First-principles data

Formula	Space group	Case	Functional	¹⁴N nuclear quadrupole coupling constant [MHz]	Voronoi atomic spin population ρ [electrons]
wurtzite AlN	P63mc	Li on Al's site next to Si on Al's site, charge 0, spin 1/2, about C1 symmetry, nucleus: N with 4 Al at 1.89 to 1.91 Å, 2.89 Å from the atom with the most spin	r²SCAN on HSE06 geometries	0.21	0.045